- a-InGaZnO4 with a surface OH coverage of 6.9 per nm², butanethiol adsorbed, 1.16 nm² cell: transition-state theory on rev-vdW-DF2//r²SCAN+rVV10 (remark: not checked against measurements; one patch of a glass that a learned potential made; the slab has a lower form) Ea(molecular desorption, 250 °C) in the Arrhenius rate law 0.73 eV, log10 of the first-order rate constant for molecular desorption in s⁻¹ at 150 °C 9.3, log10 of the first-order rate constant for molecular desorption in s⁻¹ at 250 °C 11.0, log10 of the first-order rate constant for molecular desorption in s⁻¹ at 350 °C 12.1, log10 of the first-order rate constant for molecular desorption in s⁻¹ at 450 °C 12.9